Calculated properties

Calculations on HfTiZr$_{2}$O$_{8}$ in P$\bar{1}$, triclinic with hybrid DFT (HSE06) (remark: doubtful: it includes the strain energy of another functional's geometry) yield an excess enthalpy over a mechanical mixture of P21/c HfZrO$_{4}$ and P21/c TiZrO$_{4}$ of 8.317 meV atom⁻¹.